Calculated properties

Crystal & Space group & Functional & V/N [Å³ per atom] \\
\hline
monoclinic B₂Al₈P₂SbAs₇ & Pm, monoclinic & MACE-MPA-0 (machine-learned potential) & 21.6 \\